{"compound": "unmodified AlN (10-10) surface", "system": "ordered monolayer of the carboxylic acid C13H10O2 (R-COOH → RCOO* + H*, R = biphenyl-4-yl, H* on a surface anion)", "method": "optB88-vdW on rev-vdW-DF2 geometries", "remark": "not checked against measurements; a small difference, which magnifies errors", "grafting energy per additional molecule between grafting densities of 2.59 and 3.24 nm⁻² (negative = favourable) [eV]": -6.2, "grafting energy per additional molecule between grafting densities of 3.24 and 4.32 nm⁻² (negative = favourable) [eV]": -3.6}
{"compound": "unpassivated (10-10) face of wurtzite ZnO", "system": "ordered monolayer of the thiol C7H8S (R-SH → RS* + H*, R = benzyl, H* on a surface anion)", "method": "optB88-vdW on rev-vdW-DF2 geometries", "remark": "not checked against measurements; a small difference, which magnifies errors", "grafting energy per additional molecule between grafting densities of 2.39 and 2.98 nm⁻² (negative = favourable) [eV]": -1.9, "grafting energy per additional molecule between grafting densities of 2.98 and 3.98 nm⁻² (negative = favourable) [eV]": -2.3}
{"compound": "pristine Au(111)", "system": "ordered monolayer of the carboxylic acid C11H5F17O2 (R-COOH → RCOO* + ½ H2, R = 1H,1H,2H,2H-perfluorodecyl)", "method": "BEEF-vdW on rev-vdW-DF2 geometries", "remark": "not checked against measurements; without the herringbone reconstruction; a small difference, which magnifies errors", "grafting energy per additional molecule between grafting densities of 2.29 and 2.75 nm⁻² (negative = favourable) [eV]": 0.1, "grafting energy per additional molecule between grafting densities of 2.75 and 3.43 nm⁻² (negative = favourable) [eV]": -0.9}
{"compound": "rutile TiO₂, clean (110) surface", "system": "ordered monolayer of the carboxylic acid C7HF5O2 (R-COOH → RCOO* + H*, R = pentafluorophenyl, H* on a surface anion)", "method": "BEEF-vdW on rev-vdW-DF2 geometries", "remark": "not checked against measurements; sensitive to the slab's thickness; a small difference, which magnifies errors", "grafting energy per additional molecule between grafting densities of 2.09 and 2.61 nm⁻² (negative = favourable) [eV]": -1.6, "grafting energy per additional molecule between grafting densities of 2.61 and 3.49 nm⁻² (negative = favourable) [eV]": -1.3}
{"compound": "rutile GeO₂, clean (110) surface", "system": "ordered monolayer of the amine C6H7N (R-NH2 → RNH2*, R = phenyl)", "method": "optB88-vdW on rev-vdW-DF2 geometries", "remark": "not checked against measurements; sensitive to the slab's thickness; a small difference, which magnifies errors; at one density or more, not every molecule is bonded to the surface", "grafting energy per additional molecule between grafting densities of 2.80 and 3.74 nm⁻² (negative = favourable) [eV]": -0.9, "grafting energy per additional molecule between grafting densities of 3.74 and 4.20 nm⁻² (negative = favourable) [eV]": -0.7}
{"compound": "unmodified RuAl (110) surface", "system": "ordered monolayer of the phosphonic acid C6H7O3P (R-PO(OH)2 → RPO3H* + ½ H2, R = phenyl)", "method": "optB88-vdW on rev-vdW-DF2 geometries", "remark": "not checked against measurements; r2SCAN+rVV10's magnetism here may be an artefact; a small difference, which magnifies errors; at one density or more, a ring has leant over, and binds through its carbons", "grafting energy per additional molecule between grafting densities of 3.19 and 3.99 nm⁻² (negative = favourable) [eV]": -2.9}
{"compound": "bare (0001) surface of α-Al₂O₃", "system": "ordered monolayer of the carboxylic acid C8H8O2 (R-COOH → RCOO* + H*, R = benzyl, H* on a surface anion)", "method": "r²SCAN+rVV10 on rev-vdW-DF2 geometries", "remark": "not checked against measurements; a small difference, which magnifies errors", "grafting energy per additional molecule between grafting densities of 2.56 and 3.41 nm⁻² (negative = favourable) [eV]": -2.2}
{"compound": "bare WC(0001), ending in W", "system": "ordered monolayer of the carboxylic acid C11H5F17O2 (R-COOH → RCOO* + ½ H2, R = 1H,1H,2H,2H-perfluorodecyl)", "method": "rev-vdW-DF2", "remark": "not checked against measurements; a small difference, which magnifies errors; at one density or more, a carboxylate has bent over, and binds through its carbon too", "grafting energy per additional molecule between grafting densities of 2.28 and 2.73 nm⁻² (negative = favourable) [eV]": -3.0, "grafting energy per additional molecule between grafting densities of 2.73 and 3.42 nm⁻² (negative = favourable) [eV]": -2.5}